formula; symmetry; system; method; remark; result
Mg and Zr co-doped wurtzite GaN (8.33% and 8.33% of cation sites, respectively); -; (0001) epitaxial film, 0% biaxial strain, alloy modeled by one Ga40Mg4Zr4N48 SQS; DFT (LDA); not checked against measurements; longitudinal acoustic velocity along c (open circuit) 7.57 km/s
clean Ru(0001); -; "reaction HfCl4 → HfCl3* + Cl* at a full inhibitor layer of butanethiol (bound by BuSH → C4H9S* + ½ H2; 5.7 per nm²), less one molecule per cell,, 1.57 nm² periodic slab model"; r2SCAN+rVV10; "not checked against measurements; the top may be a constrained point on the way into the layer"; "transition-state energy referenced to the reactants at infinite separation 0.18 eV; ΔE‡ shift of the TS level by the inhibitor (inhibited − uninhibited, best site on each) 3.00 eV"
bare W(110); -; "reaction HfCp(NMe2)3 → C11H22HfN3* + H* (by C-H scission; HfCp(NMe2)3 = (cyclopentadienyl)tris(dimethylamido)hafnium) at a full inhibitor layer of acetylacetone (enol) (bound by Hacac → C5H7O2* + ½ H2; 2.7 per nm²), less one molecule per cell,, 1.48 nm² cell, gas at 10 Pa"; transition-state theory on optB88-vdW//r2SCAN+rVV10; "not checked against measurements; assumes that the H is carried off; with estimated vibrations"; "log10 of the site-normalized net reaction rate in s⁻¹ at 150 °C, with competing channels neglected -1.0; log10 of the site-normalized net reaction rate in s⁻¹ at 250 °C, with competing channels neglected 0.5; log10 of the site-normalized net reaction rate in s⁻¹ at 350 °C, with competing channels neglected -0.7"
amorphous indium gallium zinc oxide with an atomic ratio of In:Ga:Zn = 1:3:6; -; "Zn atom (bonded to 4 O; 3.14 Å from the defect) at an O vacancy (charge 0; the missing O was bonded to 2 Ga and 1 Zn; nearest metals Ga at 1.3 Å, Ga at 1.7 Å, Zn at 2.3 Å, Ga at 3.1 Å and Zn at 3.1 Å)"; DFT-r2SCAN; "not checked against measurements; a learned potential made the glass; with the core hole its sign may differ"; "initial-state Zn 1s binding energy relative to the average for zinc in the defect-free film 0.02 eV; initial-state Zn 1s core-level binding energy shift relative to the same atom in the defect-free structure -0.02 eV"
amorphous indium gallium zinc oxide with an atomic ratio of In:Ga:Zn = 3:2:1; -; O atom (bonded to 3 In at 2.09 to 2.13 Å), pristine structure from quench run 1; DFT-r2SCAN; "such values missed their lab check; a learned potential made the glass"; "¹⁷O NMR quadrupolar coupling parameter C_Q 4.64 MHz; η (EFG) 0.14"
transition structure for gas-phase silyl-group transfer between RhCl(PF3)2 and Si2H6 to form Rh(SiH3)(PF3)2 and SiH3Cl; -; step 1 of 2 along the singlet reaction coordinate; ωB97X-D3(BJ); -; "Si-Cl bond distance (bond that forms during the reaction) 3.25 Å; Si–Cl Mayer BO (bond made in the reaction) 0.02"
GaN; P63mc; S on N's site at the threading mixed (a+c) dislocation, Burgers vector 1/3⟨11-23⟩, line along [0001], glide plane (1-100), lowest core structure found, one defect per 10.4 Å of line; DFT-r2SCAN; -; "shortest interatomic distance to S at the core in charge state +1 2.32 Å; q_Löwdin(S) at the dislocation core, defect charge q = +1 -0.14 e; separation between the most favourable binding site and the centre of the dislocation core in charge state +1 3.8 Å; excess Voronoi volume of its most stable site in the clean dislocation core, for charge state +1 15.9 %"
substitutional Pt at a top-layer Si site of the Si-terminated tetragonal WSi2(112) surface; -; -; RPBE on rescaled rev-vdW-DF2 geometries; "the same calculation in rev-vdW-DF2 missed its lab check on pure metals; metastable, as the impurity lies lower away from the site"; "formation energy of substitutional Pt on the Si site (referenced to the elemental solids) 0.12 eV; segregation energy E_seg with respect to the same type of site at a depth of 4.4 Å (negative if this site is favoured) -1.73 eV"